Simulation summary

In experiments on unstrained WS2 (3R, R3m), the optical gap is 2.07 eV. With HSE06+D3(BJ), we obtain for 3R-WS2 in R3m (+1.5% biaxial strain in the (0001) plane) a computed E_gap of 1.26 eV.